First-principles data

Calculations on F on O's site next to Y on Zr's site in HfZrO4 in Pc (polar orthorhombic phase, Hf and Zr in alternate (001) planes, charge 0, on the O site with 2 Zr at 2.04 to 2.16 Å and 1 Hf at 2.13 Å) with DFT (r2SCAN) (remark: such values missed their lab check) yield an initial-state O 1s core-level binding energy shift relative to the pristine crystal for an atom 4.8 Å from the defect center of 0.17 eV and an initial-state O 1s core-level binding energy shift relative to the pristine crystal for an atom 4.9 Å from the defect center of 0.21 eV.
Calculations on the Si-C pair (Si_Al–C_Al) in α-Al2O3 in R-3c, no. 167 (in the q = 0 charge state) with DFT (r2SCAN) (remark: such values missed their lab check) yield an initial-state O 1s core-level binding energy shift relative to the pristine crystal, averaged over 3 atoms at 1.9 Å from the defect center (lower value of 2 inequivalent site types at that distance) of -0.45 eV, an initial-state ΔE_B(O 1s) w.r.t. perfect crystal (avg. of 3 atoms at r = 1.9 Å from defect center, higher-valued of 2 site types at this r) of 1.24 eV, an initial-state E_B(defective) − E_B(pristine) for O 1s, averaged over 3 atoms 3.5 Å from the defect center of 0.11 eV, an initial-state E_B(defective) − E_B(pristine) for O 1s, averaged over 3 atoms 3.9 Å from the defect center of -0.09 eV and an initial-state E_B(defective) − E_B(pristine) for O 1s, averaged over 2 atoms 5.7 Å from the defect center of -0.33 eV.
With DFT (r2SCAN), we obtain for the H-Sc pair (H_i–Sc_Zr) in baddeleyite (ZrO2) (in the q = 0 charge state) (remark: such values missed their lab check) an initial-state ΔE_B(O 1s), defective minus perfect crystal, for a single atom 3.1 Å from the defect centre (lower signed value of 2 site types there) of -0.16 eV, an O 1s BE(defective) − BE(pristine), initial state only, single atom, higher-valued of 2 kinds of site at 3.1 Å from the defect centre of 0.05 eV, an initial-state O 1s core-level binding energy shift relative to the pristine crystal for an atom 3.2 Å from the defect center of 0.00 eV, an initial-state O 1s core-level binding energy shift relative to the pristine crystal for an atom 3.6 Å from the defect center of 0.02 eV, an initial-state O 1s core-level binding energy shift relative to the pristine crystal for an atom 3.7 Å from the defect center of 0.04 eV and an initial-state O 1s core-level binding energy shift relative to the pristine crystal for an atom 5.3 Å from the defect center of 0.16 eV.
With DFT (r2SCAN), we obtain for F on O's site next to Y on La's site in hexagonal La2O3 in P-3m1 (charge +1, on the O site with 6 La at 2.73 Å) (remark: such values missed their lab check) an initial-state E_B(defective) − E_B(pristine) for O 1s, averaged over 2 atoms 2.2 Å from the defect center of 0.08 eV, an initial-state E_B(defective) − E_B(pristine) for O 1s, averaged over 2 atoms 2.9 Å from the defect center of 0.10 eV, an initial-state O 1s core-level binding energy shift relative to the pristine crystal for an atom 3.2 Å from the defect center of 0.08 eV, an initial-state O 1s core-level binding energy shift relative to the pristine crystal for an atom 3.3 Å from the defect center of 0.07 eV, an initial-state O 1s core-level binding energy shift relative to the pristine crystal for an atom 3.6 Å from the defect center of 0.11 eV and an initial-state E_B(defective) − E_B(pristine) for O 1s, averaged over 2 atoms 4.2 Å from the defect center of 0.11 eV.
Calculations on Si on Hf's site next to interstitial Li in monoclinic HfO2 in P21/c (charge -1) with DFT (r2SCAN) (remark: such values missed their lab check) yield an initial-state ΔE_B(O 1s), defective minus perfect crystal, for a single atom 2.2 Å from the defect centre (lower signed value of 2 site types there) of -0.76 eV, an initial-state ΔE_B(O 1s) w.r.t. perfect crystal (avg. of 2 atoms at r = 2.2 Å from defect center, higher-valued of 2 site types at this r) of -0.70 eV, an initial-state O 1s core-level binding energy shift relative to the pristine crystal for an atom 2.3 Å from the defect center of 0.01 eV, an initial-state ΔE_B(O 1s), defective minus perfect crystal, for a single atom 2.4 Å from the defect centre (lower signed value of 2 site types there) of -0.69 eV, an O 1s BE(defective) − BE(pristine), initial state only, single atom, higher-valued of 2 kinds of site at 2.4 Å from the defect centre of 0.13 eV and an initial-state O 1s core-level binding energy shift relative to the pristine crystal for an atom 2.6 Å from the defect center of 0.18 eV.